Task: estimate the r2SCAN+rVV10 result for monoclinic PClF2 (#11).
Answer: density 2.19 g/cm³, energy above competing phases 47 meV/atom and cohesive energy 3.60 eV/atom